scandium cobalt zinc germanide ScCo2ZnGe2 [No. 164] by r²SCAN => principal EFG component V_zz at the Ge site 1.90 ×10²¹ V/m², asymmetry parameter η of the Ge EFG tensor 0.19, magnitude of C_Q(Ge) 8.99 MHz, highest NQR transition frequency for Ge 1.49 MHz
intermetallic Y3Pd5Ag [No. 193] by r²SCAN => ΔE_f -0.78 eV atom⁻¹
Bi2SeO10Te2 [No. 15] by r²SCAN shifted to the HSE06 gap => direct optical absorption onset E_onset at 1 μm⁻¹ 4.98 eV, calculated absorption onset energy minus bandgap 0.14 eV, direct optical absorption onset E_onset at 10 μm⁻¹ 5.28 eV, linear absorption coefficient (direct transitions, 589 nm) 0.00 per μm, limiting efficiency of a 0.5-micrometre-thick solar cell based on the direct absorption spectrum 0.0 %
CoNdAsO [No. 129] by r²SCAN (remark: metallic, and in good metals electrons carry most of the heat) => bulk/shear modulus ratio 1.92, longitudinal sound velocity 4.89 km/s, transverse sound velocity 2.71 km/s, mean sound velocity v_m 3.02 km/s, θ_Debye 352 K, κ_min 0.88 W/m·K
Y2Ag5Zn5 [Pmmm] by r²SCAN => 4d orbital population per Y atom (occupied states) 2.4, centre of gravity of the occupied Y 4d states with respect to the Fermi energy -2.06 eV, 4d orbital population per Ag atom (occupied states) 9.8, centre of gravity of the occupied Ag 4d states with respect to the Fermi energy -5.34 eV, 3d orbital population per Zn atom (occupied states) 10, centre of gravity of the occupied Zn 3d states with respect to the Fermi energy -7.52 eV
CuFr5O2Te [No. 123] by r²SCAN+rVV10 => distance to the convex hull 0.0 meV/atom, mass per unit volume 6.34 g/cm³, DFT+SOC formation energy -1.158 eV atom⁻¹
Pu2N2Te [I4/mmm] by r²SCAN => R at λ = 450 nm 32 %, R at λ = 550 nm 29 %, R at λ = 633 nm 30 %, R at λ = 650 nm 32 %
intermetallic V2Co3Rh3 [No. 47] by r²SCAN => stiffness coefficient c11 303 GPa, stiffness coefficient c12 195 GPa, stiffness coefficient c13 171 GPa, stiffness coefficient c22 295 GPa, stiffness coefficient c23 166 GPa, stiffness coefficient c33 274 GPa